Within r2SCAN, the complex formed by antisite Si on the C sublattice and an interstitial O atom in 4H-SiC (4H host, defect of charge 0 at the C site having 4 Si atoms 1.89 Å away) (remark: such values missed their lab check; the frozen core may make Si's shifts 10 to 20% too large) is found to have an initial-state Si 2p binding-energy shift from the perfect crystal (one atom 3.3 Å from the defect's centre) of 0.11 eV and an initial-state Si 2p binding-energy shift from the perfect crystal (one atom 4.3 Å from the defect's centre) of -0.26 eV.